First-principles data

mBJ gives Sn$_2$Sb$_2$O$_7$ (P2$_1$/c) a directionally averaged hole effective mass (harmonic mean) of 3.028 m_e.
r²SCAN predicts that Mg3SSeTe (P3m1) has a lowest zone-center optical phonon frequency (negative if imaginary) of 26.71 cm^-1.